Formula; Space group; System; Method; Remark; Result
a-Al2O3 (7.2 OH/nm²); -; band of the O-H stretch of hydrogen-bonded OH bonded to three Al (one mode per cell) at the reacting site before the step O-H* + HfCl4 → O-HfCl3* + HCl, 1.1 nm² cell; PBEsol; "such values missed their lab check in r2SCAN+rVV10; one small patch, and a learned potential made the glass; other bonds also changed, which the equation doesn't show"; harmonic vibrational frequency 1608 1/cm
oxygen vacancy near the HfO2/GaN(0001) interface; -; 1.5 Å into the amorphous HfO2 from interface 2, the N face, (000-1), of GaN against HfO2, at a site bonded to 3 Hf; HSE06; "one site in one model; one charge is only metastable; the glass itself may hold the carrier; the defect moves or rebonds away from this site; this method missed its lab check; includes rebonding"; "defect transition level above the valence band of GaN for charge -1 → 0, without lattice relaxation after the transition 2.80 eV; E_relax after vertical transition (-1 → 0) 1.09 eV; configuration-coordinate difference ΔQ between the 0 and -1 charge states 14.0 amu^½ Å"
monoclinic HfO2; -; Li interstitial complexed with a substitutional Sr impurity at the Hf site (Li_i–Sr_Hf), charge 0, spin 1/2, about C1 symmetry, nucleus: Hf with 7 O at 2.02 to 2.21 Å, 2.2 Å from the atom with the most spin; HSE06; "this charge is never the stable one; the isotropic part lacks core polarization"; "Hf-177 isotropic HFCC -9.04 MHz; dipolar ¹⁷⁷Hf hyperfine coupling constant T (A∥ = a_iso + 2T) -0.36 MHz"
CoCp(CO)2 adsorbed on Si(111), with one Cl on each top Si atom; -; coverage 0.87 per nm², intact; r2SCAN+rVV10; -; "E_def,surf 0.00 eV; deformation energy of the adsorbate 0.00 eV; adsorbate-surface interaction energy relative to the deformed fragments -0.43 eV; change in nonlocal dispersion energy on adsorption -0.31 eV"
diffusion of the pair of substitutional Cl and a vacancy on Si sites along the coincidence interface of tetragonal MoSi2(110) with Ti-terminated TiN(111); -; matched at 4:9 surface cells, rotated by 0.1°, TiN strained by 0.9% and 0.6%; PBEsol; "the same calculation in r2SCAN missed its lab check; an idealized interface"; "migration energy barrier in the [-111] direction 3.57 eV; in-plane migration barrier perpendicular to [-111] 3.57 eV; excess migration barrier over bulk for the easiest direction 2.17 eV; migration barrier in the easiest direction minus the bulk's, plus the segregation energy -0.15 eV"
α-cristobalite SiO2(101) with 4.9 single silanols per nm²; -; "reaction La-O-H* + Zr(NMe2)4 → La-O-Zr(NMe2)3* + HNMe2 (next cycle's ligand exchange; following O-H* + LaCp3 → O-La(C5H5)2* + CpH and then O-La(C5H5)2* + H2O → O-La(C5H5)(OH)* + CpH and then O-La(C5H5)(OH)* + H2O → O-La(OH)2* + CpH; the grafted La is bonded to two O and two OH of the surface), 1.63 nm² cell"; RPBE//r2SCAN+rVV10; "not checked against measurements; includes a rearrangement of the surface; other bonds change too; the starting surface has a lower form"; adsorption energy prior to reaction (negative values indicate binding) -0.38 eV
aqueous [Ru(C6H5O7)(H2O)3]⁰/⁻ redox couple; -; ligand, in any protonation state: citrate; ωB97M-V/SMD//B3LYP-D4 with 12 explicit outer waters; "the method's mean absolute error on like measurements is 0.19 V; a structure keeps a stray imaginary mode"; standard reduction potential E° versus the standard hydrogen electrode -0.18 V
glassy In2O3; -; "O atom (bonded to 4 In; 2.64 Å from the defect) at interstitial H (charge +1; as a hydroxyl; nearest metals In at 2.6 Å, In at 2.6 Å, In at 2.6 Å, In at 2.7 Å and In at 2.8 Å)"; HSE06 on r2SCAN geometries; "such values missed their lab check; a learned potential made the glass; the sign means little, as η is near 1"; ¹⁷O quadrupole coupling C_Q (eQV_zz/h) -2.14 MHz
polar Pca2₁ Hf0.5Zr0.5O2 containing Er on 6.25% of cation sites together with compensating O-site vacancies on 1.56% of O sites; -; (111) film at 0% biaxial strain, one quasi-random Hf15Zr15Er2O63 cell, uniform polarization reversal through the tetragonal structure; r2SCAN+rVV10; not checked against measurements; "polarization switching barrier 48.1 meV per formula unit; energy of the switched state referenced to the as-built state, dopants staying on the same sites 14.6 meV per formula unit; ferroelectric polarization Ps along c, half of the total reversal 2P_s 49.0 μC/cm²; out-of-plane Ps 28.5 μC/cm²"
hexagonal La2O3; P-3m1; substitutional Hf impurity at the La site complexed with a substitutional Al impurity at the La site (HfLa–AlLa), charge -1, C1 symmetry, local vibrational mode: the 2nd highest of 4 found about its light atoms; RPBE at r2SCAN's lattice; its lab check passed, but had no case like this; harmonic frequency 667 1/cm
ZnGaInO4; P2/m; substitutional vanadium impurity at the Ga site, Ga and Zn ordered in rows, charge 0, spin 1, about Cs symmetry, nucleus: V with 5 O at 1.89 to 2.14 Å, part of the defect and with the most spin; PBEsol on HSE06 geometries; not checked against measurements; eQV_zz/h (⁵¹V) 7.31 MHz
a-InGaZnO (In:Ga:Zn = 2:1:3); -; "O atom (bonded to 2 In, 1 Ga and 1 Zn; 2.99 Å from the defect) at an O vacancy holding one H (charge +1; as H on metal; the missing O was bonded to 1 Ga and 2 Zn; nearest metals Ga at 1.8 Å, Zn at 1.9 Å, Zn at 2.1 Å, Zn at 2.9 Å and Ga at 3.3 Å)"; HSE06 on r2SCAN geometries; "such values missed their lab check; a learned potential made the glass"; ¹⁷O quadrupole coupling C_Q (eQV_zz/h) 3.75 MHz